Task: estimate the rev-vdW-DF2 result for interstitial oxygen in the subsurface region of stepped Ir(211) (least strongly bound atom of the O adlayer (5.5 nm⁻², 4 per cell), lowest-energy site at a depth of up to 2.15 Å, other adatoms remaining on the surface).
Answer: height of O relative to the top atomic plane of the clean surface -0.46 Å, r(O–nearest Ir) 2.00 Å, nearest O–O distance for the O atom 2.31 Å, shortest distance from this oxygen atom to another oxygen atom of the layer 2.31 Å and AIM atomic charge q_O -0.86 e